With r2SCAN+SOC, we obtain for VCu3 (space group No. 123) a V/N of 11.9 Å³ per atom.